Simulation summary

When manganese incorporated on the hafnium sublattice (MnHf) in ordered Hf<sub>0.5</sub>Zr<sub>0.5</sub>O<sub>2</sub> in Pc (polar orthorhombic phase, Hf and Zr in alternate (001) planes, charge -2, spin 5/2, about C1 symmetry, nucleus: Zr with 7 O at 2.06 to 2.26 Å, 3.43 Å from the atom with the most spin) is calculated with hybrid DFT (HSE06), the spin-up minus spin-down electron count in the atom's Voronoi cell is 0.002 electrons and the atomic d spin population ρ<sub>d</sub> (PAW sphere) is 0.001 electrons. We ran PBEsol ΔSCF on r2SCAN+rVV10 geometries on a Ru atom (bonded to 7 C, and to 2 Al and Ru of the surface) of intact adsorbed (2,4-dimethylpentadienyl)(ethylcyclopentadienyl)ruthenium on clean RuAl(110) surface (adsorption density 1.00 nm⁻²) (remark: its lab check passed, but had no case like this; partly dissociated, with a bond stretched by over 18%; its calibration, in a metal, may not carry over; less sure for a transition metal in a compound) and found that its E<sub>B</sub>(Ru 3d5/2) (E<sub>F</sub> = 0, calibrated to one experimental line) is 279.81 eV. We ran RPBE//rev-vdW-DF2 on SiBrCH3(ads) → SiCH3(ads) + Br(ads) on the W(110) surface (remark: not checked against measurements) and found that its reaction energy with each species adsorbed separately is -4.26 eV. We ran r2SCAN on HSE06 geometries on the magnesium-germanium pair (MgSi–GeSi) in beta-silicon nitride (charge -1, spin 1/2, about Cs symmetry, nucleus: N with 1 Si at 1.73 Å, 1 Ge at 1.82 Å and 1 Mg at 2.00 Å, with the most spin) (remark: in a test radical the isotropic part was over 25% off the all-electron value) and found that its isotropic hyperfine parameter A<sub>iso</sub> of ¹⁴N is 46.1 MHz and its axial part b of the ¹⁴N hyperfine interaction (A∥ = a<sub>iso</sub> + 2b) is 35.4 MHz. When S substituting for Al at the coincidence interface of Al-terminated θ-CuAl<sub>2</sub>(001) with TiN(001) (areal solute density 1/0.72 nm⁻², commensurate 1:4 surface cells, θ = 0°, ε(TiN) = 0.3%, 0.3%) is calculated with RPBE (remark: the same calculation in r2SCAN missed its lab check; an idealized interface, with no sites tried inside the TiN), the Rice-Wang change in work of separation per solute atom, solute on the TiN fracture surface (negative if embrittling) is -0.24 eV. We ran DFT (r2SCAN) on the vacancy-tin pair (VSc–SnSc) in cubic scandia (most stable configuration on the diffusion path) (remark: a rival form or path lies close; not checked against measurements) and found that its V<sub>rel</sub> (q = -2, E<sub>F</sub> = VBM) is 7.8 Å³ and its trace of the relaxation volume tensor for q = -2, E<sub>F</sub> at the CBM is 5.2 Å³. We ran ωB97M-V//ωB97X-D3(BJ) on the post-reactive complex for ZrH<sub>2</sub>F<sub>2</sub> + SiH<sub>4</sub> → ZrH<sub>3</sub>F + SiH<sub>3</sub>F (ligand exchange, gas phase) (S = 0) (remark: not checked against measurements) and found that its ΔH(298 K) relative to separated reactants is 70.6 kJ/mol. We ran rev-vdW-DF2 on the band of the antisymmetric Zr-O stretch of OH bonded to two Zr (2 modes per cell) at the reacting site after the step O-H* + MoO2Cl2 → O-MoO2Cl* + HCl on hydroxylated monoclinic ZrO2(001), with 7.5 bridging OH per nm² (1.1 nm² cell) (remark: the product may have lower forms) and found that its average length of the stretching bonds is 2.113 Å. When Au on Ga's site in beta-Ga2O3 in C2/m (on the Ga site with 6 O neighbours at a mean 2.00 Å, net spin 0 μB at charge 0 and 1 μB at charge -1) is calculated with hybrid DFT (HSE06) (remark: such barriers missed their lab check, and real ones can be far lower), the classical barrier to electron trapping by the defect in charge state 0, from configuration-coordinate curves is 0.03 eV and the Marcus barrier for electron capture in charge state 0 is 0.03 eV. When the SbCl(NiPr<sub>2</sub>) + Cl⁻ channel of DEA to gaseous SbCl<sub>2</sub>(NiPr<sub>2</sub>) is calculated with B2GP-PLYP-D3(BJ)//ωB97X-D3(BJ) (remark: not checked against measurements), the thermodynamic threshold energy at 0 K is -0.01 eV. When the Fe adatom on single-layer 1T-SnS<sub>2</sub> is calculated with HSE06//r2SCAN+rVV10 (remark: the same calculation in r2SCAN+rVV10 missed its lab check on barriers; the program warned about an electronic state; may depend on the cell and k-mesh; assumes that the spin changes freely along the path), the hopping barrier along the easiest diffusion direction is 0.471 eV. We ran LAK on r2SCAN geometries on an H atom (neighbours Zn at 1.64 Å (which has 4 O), In at 1.83 Å (4 O); nearest O at 2.55 and 2.57 Å) at interstitial H (charge -1; as H on metal; nearest metals Zn at 1.6 Å, In at 1.8 Å, Zn at 2.3 Å, Zn at 3.3 Å and In at 3.4 Å) in amorphous In-Zn mixed oxide with a molar In-to-Zn ratio of 1:2 (remark: such values missed their lab check, which had only other elements; a learned potential made the glass; usually not the lowest form at this charge) and found that its ²H quadrupole coupling constant C_Q is 0.061 MHz and its EFG asymmetry parameter η is 0.48. When the ligand transfer Cl* + HBr → Br* + HCl, which hands Br to a top Hf atom (originally bonded to 4 O and 3 Cl) on chlorinated monoclinic HfO<sub>2</sub>(-111) surface at a Cl coverage of 9.2 nm⁻² (in-plane supercell area: 1.31 nm2) is calculated with r2SCAN+rVV10 (remark: includes the strain of a crowded layer), the r(Br-Hf) at the TS, bond formed is 2.81 Å, the r(H-Cl) at the TS, bond formed is 1.40 Å, the H-Br separation at the saddle point (bond broken in the reaction) is 1.77 Å, the Cl-Hf distance at the transition state, a bond that the reaction breaks, shorter of two is 3.25 Å, the Cl-Hf distance at the transition state, a bond that the reaction breaks, longer of two is 3.87 Å and the lower bound on the imaginary frequency of the transition state is 73 cm⁻¹. When an intermediate of the gas-phase ligand exchange Ir(acac)(CO)2 + TiCl4 → IrCl(CO)2 + Ti(acac)Cl3 (singlet, with both the old and the new bonds; acac: acetylacetonate) is calculated with PW6B95-D3(BJ)//ωB97X-D3(BJ) (remark: not checked against measurements), the ΔH(298 K) relative to separated reactants is -57.4 kJ/mol. We ran HISS on a single H substituting for one O in amorphous In–Si oxide of composition In:Si = 14:1 (site average) (remark: a learned potential made the glass; not checked against measurements; in r2SCAN it would probably ionise first at some sites) and found that its easiest single-hop barrier for conversion of metal-bound hydrogen to hydroxyl, charge state +1 is 1.26 eV and its lowest single-jump barrier, M–H → M′–H, charge +1 is 1.50 eV. We ran r2SCAN on HSE06 geometries on the silicon-scandium pair (SiC–ScSi) in 4H-silicon carbide (4H polytype, charge 0, spin 1/2, on the quasi-cubic site of C and the quasi-cubic site of Si, about C3v symmetry, nucleus: Si with 3 Si at 2.17 to 2.18 Å and 1 Sc at 2.53 Å, part of the defect and with the most spin) and found that its spin-up minus spin-down electron count in the atom's Voronoi cell is 0.462 electrons. When the recoil ejection of AlF from the surface of amorphous Al<sub>2</sub>O<sub>3</sub> with fluorine, reconstructed (whole AlF group kicked along the outward surface normal, 3 Al–O bonds to the surface, group's Al atom 1.40 Å below the topmost atom, 1.11 nm² cell, 0 K) is calculated with DFT (r2SCAN) (remark: a learned potential made the glass), the mean d_Al-O to the surface prior to the kick is 1.79 Å, the initial Al-F bond length within the group is 1.65 Å, the net Bader charge on the group before the kick is 1.63 e, the initial Bader charge of the Al recoil atom is 2.48 e and the avg. Bader charge (bonded O neighbors, pre-kick) is -1.64 e. We ran PBEsol molecular dynamics on one impact of a neutral 25 eV Ar atom on SiO<sub>2</sub>(101) (α-cristobalite) with a surface F density of 4.9 nm⁻² (0° incidence (along the normal), aimed 0.1 Å from the top Si atom, passing an F 1.3 Å above the top at 0.72 Å and an Si 0.1 Å below the top at 0.10 Å, slab temperature 0 K) (remark: not checked against measurements; one trajectory, not a mean) and found that its reflected Ar kinetic energy is 1.88 eV and its E<sub>f</sub>/E<sub>i</sub> of the scattered Ar is 7.5 %. We ran LC-ωPBE-D3(BJ)/SMD//B3LYP-D4 on the aqueous cleavage of the Si-Br bond of Si(SiH3)3-Br (a cluster model of silicon after a halogen's etch) by OH⁻ (no further explicit waters, etchant at 1 mol/L, direct path with no adduct) (remark: this method missed its lab check; with so few waters the separated reactants lie too high, so the etchant seems too reactive) and found that its ΔG of the reactant complex vs. separated reactants (25 °C) is 19.3 kJ/mol and its ΔG<sub>PC</sub> relative to isolated reactants (T = 25 °C) is -129.8 kJ/mol. We ran harmonic transition-state theory on rev-vdW-DF2 on the reaction Ir(C2H4)2(Cp)* → Ir(C2H4)(Cp)* + C2H4* on Ir(211) precovered with 1.6 (Cp) per nm² (periodic surface cell of 1.82 square nanometres) (remark: this method missed its lab check on clean surfaces' barriers; may be too fast, as any rise to the separated fragments isn't counted) and found that its log10(s<sub>r</sub>) at 300 °C, with s<sub>r</sub> the reactive sticking coefficient without blocking by the layer is 0.0. We ran DFT (r2SCAN) on a near-interface interstitial H atom in the pseudomorphic In<sub>0.5</sub>Ga<sub>0.5</sub>As-on-InP(001) stack (3.1 Å into In<sub>0.5</sub>Ga<sub>0.5</sub>As from interface 1, bonded to 1 As in charge state +1 and to 1 Ga in charge state -1) (remark: one site in one model; shallow levels aren't counted) and found that its lowest-energy charge state over the entire In<sub>0.5</sub>Ga<sub>0.5</sub>As bandgap is 1 e. We ran ωB97M-V/C-PCM//B3LYP-D4 on the aqueous cleavage of the Si-C bond of SiF3-CH=CH2 (a cluster model of a low-k film, as made or after a plasma) by HF (3 additional explicit H₂O, etchant at 1 mol L⁻¹, associative reaction path) (remark: this method missed its lab check) and found that its ΔG‡(25 °C, largest rise from reactants or any earlier minimum) is 114.8 kJ/mol and its per-bond log10 TST rate (rate in s⁻¹) for 1 M etchant at T = 25 °C is -7.3. When the etch step SF4(g) → F (on 3 Mo) + SF3 (near the surface, with no covalent bond to it) (SF4 breaking its S-F bond) on single-layer MoS<sub>2</sub> with one upper-sublayer S vacancy per 16 upper-sublayer S atoms (lateral cell size: 1.40 nm²) is calculated with transition-state theory on r2SCAN+rVV10 (remark: not checked against measurements; the path was followed in a higher electronic state), the log10 reaction rate (s⁻¹ per free site, from gas, 1 Torr, 25 °C) is -3.8, the log10 reaction rate (s⁻¹ per free site, from gas, 1 Torr, 250 °C) is -1.3, the log10 reaction rate (s⁻¹ per free site, from gas, 1 Torr, 600 °C) is 0.2, the log10 of the forward rate constant (s⁻¹) at 25 °C, starting from the adsorbed reactant is 2.3, the log10 of the forward rate constant (s⁻¹) at 250 °C, starting from the adsorbed reactant is 6.7 and the log10 of the forward rate constant (s⁻¹) at 600 °C, starting from the adsorbed reactant is 9.0. When an O atom (bonded to 1 In, 1 Ga and 1 Zn; 3.47 Å from the defect) at an O vacancy with one H 2.5 Å away (charge -1; as H on metal; the missing O was bonded to 2 In, 1 Ga and 1 Zn; the metals nearest to the vacant site are In at 1.8 Å, In at 1.9 Å, Ga at 2.3 Å, Zn at 2.5 Å and Zn at 3.7 Å) in a-InGaZnO (In:Ga:Zn = 1:3:2) is calculated with DFT (r2SCAN) (remark: such values missed their lab check; a learned potential made the glass; metals trap two of the electrons, and in HSE06 such forms are almost never as stable as charge +1), the C_Q (e²qQ/h) of ¹⁷O is 4.91 MHz and the EFG asymmetry parameter η is 0.61. We ran RPBE ΔSCF on r2SCAN+rVV10 geometries on a surface N atom (bonded to 5 Ti, and to Al of the adsorbate; 0.2 Å above the adsorbate-free surface's top heavy atom) beside intact adsorbed AlMeCl2 on clean TiN(100) surface (adsorption density 0.86 nm⁻²) (remark: its lab check passed, but had no case like this) and found that its E<sub>B</sub>(N 1s) (E<sub>F</sub> = 0, calibrated to one experimental line) is 397.25 eV and its N 1s binding energy shift relative to the substrate peak is 0.04 eV. We ran r2SCAN ΔSCF on r2SCAN+rVV10 geometries on an F atom (bonded to 3 Pd of the surface; one of 2 alike) of reacted XeF2 (split into Xe (on Pd) and 2 × F (on Pd)) on clean Pd(111) (adsorption density 0.95 nm⁻²) (remark: its lab check passed, but had no case like this; other products may be lower) and found that its E<sub>B</sub>(F 1s) (E<sub>F</sub> = 0, calibrated to one experimental line) is 682.04 eV. When the gas-phase protolysis ZrCl4 + CH3SH → Zr(CH3S)Cl3 + HCl is calculated with ωB97X-D3(BJ), the d(Zr–S) of the new bond in the first product is 2.37 Å, the Zr-S Mayer BO (bond formed, product 1) is 1.19, the Hirshfeld charge q(Zr) in the first product is 0.56 e, the H-Cl distance (new bond, second product) is 1.28 Å and the Mayer bond index for the H-Cl bond formed in the second product is 0.99. We ran RPBE at r2SCAN's lattice on beryllium incorporated on the gallium sublattice (BeGa) in CuAu-I ordered In<sub>0.5</sub>Ga<sub>0.5</sub>As (In and Ga in alternate (001) planes (the real alloy is mostly random), charge -1, D2d symmetry, local vibrational mode: the 2nd highest of 2) and found that its harmonic vibrational frequency (64-site supercell, single k-point) is 445 cm⁻¹. We ran hybrid DFT (HSE06) on a Ga vacancy near the interface of SiO2 on the polar faces of Al0.25Ga0.75N (5.8 Å into the Al0.25Ga0.75N from interface 1, the metal face, (0001), of Al0.25Ga0.75N against SiO2, at a site bonded to 4 N) (remark: one site in one model; the defect moves or rebonds away from this site) and found that its spin-only total magnetic moment of the supercell, charge state +3 is 0.00 Bohr magnetons and its minimum N–N distance across the vacancy (q = +3) is 1.12 Å. When hafnium disilicide (HfSi<sub>2</sub>) in Cmcm (C49 (axes c < a < b), relaxed uniaxial tension in the [001] direction) is calculated with RPBE, the true tensile stress σ at ε = 1% is 2.11 GPa, the true tensile stress σ at ε = 2.5% is 5.12 GPa, the true tensile stress σ at ε = 5% is 9.34 GPa, the true tensile stress σ at ε = 7.5% is 12.3 GPa and the true tensile stress σ at ε = 10% is 14.7 GPa. When N on P's site next to a vacancy of P in zinc-blende GaP in F-43m (charge +3, Cs symmetry, local vibrational mode: the 2nd highest of 3) is calculated with DFT (r2SCAN), the harm. freq. is 478 cm⁻¹, the harmonic vibrational frequency (64-site supercell, single k-point) is 484 cm⁻¹ and the harmonic vibrational frequency with the defect's ¹⁴N replaced by ¹⁵N is 464 cm⁻¹. When an O atom (bonded to 1 Ga and 3 Zn; 2.89 Å from the defect) at an O vacancy (charge 0; the missing O was bonded to 1 Ga and 3 Zn; nearest metals Zn at 1.7 Å, Zn at 1.8 Å, Zn at 1.9 Å, Ga at 3.0 Å and Zn at 3.2 Å) in amorphous Ga-Zn mixed oxide with a molar Ga-to-Zn ratio of 1:2 is calculated with LAK on r2SCAN geometries (remark: such values missed their lab check; a learned potential made the glass; includes a lasting rearrangement of the glass; the sign means little, as η is near 1), the C_Q (e²qQ/h) of ¹⁷O is 3.17 MHz.